First-principles data

VGe₃ [No. 223] by r2SCAN -> density of states within about 0.2 eV of the Fermi level 0.464 states/eV per atom, largest spin moment on one atom 1.809 μB
Y6ScGaN8 [R-3m] by r2SCAN -> mean electron mass 0.30 electron masses
SrHfO₃ (strontium hafnate) [No. 194] by PBEsol -> hole mass (harmonic mean over directions) 1.605 m_e
fluorite calcium fluoride, uniaxial strain ε = +1.5% along [110] by LDA -> calculated band gap 6.89 eV [measured: unstrained CaF2 (fluorite, Fm-3m): band gap 12.2 eV (low temperature)]